{"formula": "C₃Si₂W", "sg": "Imm2, no. 44", "xc": "r2SCAN+SOC", "density of states within about 0.2 eV of the Fermi level [states/eV per atom]": 0.355}
{"formula": "LuBiO2", "sg": "R-3m", "xc": "vdW-DF-cx", "density of states within about 0.2 eV of the Fermi level [states/eV per atom]": 0.124, "shear modulus (Hill average) [GPa]": 39.70, "Young's modulus (Hill average) [GPa]": 106.8, "elastic constant C11 [GPa]": 190.6, "elastic constant C12 [GPa]": 75.66, "elastic constant C13 [GPa]": 61.04}
{"formula": "Ag₂BaInMg", "sg": "I4̄m2, no. 119", "case": "(100) surface, 9.0 Å thick", "xc": "LDA", "density of states within about 0.2 eV of the Fermi level [states/eV per atom]": 0.538}
{"formula": "WIrCo2", "sg": "Cmcm", "xc": "HSE06", "density of states within about 0.2 eV of the Fermi level [states/eV per atom]": 0.341, "spin polarisation near the Fermi level [%]": -13.90, "largest spin moment on one atom [μB]": 1.593}